First-principles data

1. baddeleyite-type hafnium(IV) oxide, lanthanum–tungsten complex (La_Hf–W_Hf), charge +2, spin 1/2, about C1 symmetry, nucleus: O with 3 Hf at 2.04 to 2.14 Å, 2.83 Å from the atom with the most spin: HSE06 (remark: the sign means little, as η is near 1) e²qQ/h for ¹⁷O 0.72 MHz, asymmetry parameter η 0.95